Simulation summary

Within DFT (r2SCAN), an added chlorine atom in amorphous Ti42C17N41 (in one cell, at the most stable site, with nearby atoms Ti 2.58, Ti 2.86, Ti 2.87, N 2.95, Ti 3.05, Ti 3.17 Å away) (remark: a most stable site has a host atom moved to another place, and a lower one may have been missed; a learned potential made the glass) is found to have a ν_min of the three Cl modes (host fixed) of 135 1/cm, a middle of the three Cl normal-mode frequencies in a rigid host of 156 1/cm and a wavenumber of the highest of three localised chlorine modes in a rigid host of 226 1/cm.